AM05 run on Zr₃NbSi₄ (Pm, No. 6) (remark: doubtful: it includes the strain energy of another functional's geometry) finished: formation energy = -0.95 eV per atom
DFT-r2SCAN run on ordered InP₀.₅Sb₀.₅ (P3m1, No. 156) finished: formation energy = -0.24 eV per atom
vdW-DF-cx run on Ga₂AlN₂P (P3m1, No. 156) finished: formation energy = -0.54 eV per atom
DFT (LDA) run on ordered Ga₀.₇₅Al₀.₂₅Sb₀.₂₅As₀.₇₅ (Amm2, No. 38) (remark: doubtful: it includes the strain energy of another functional's geometry) finished: formation energy = -0.28 eV per atom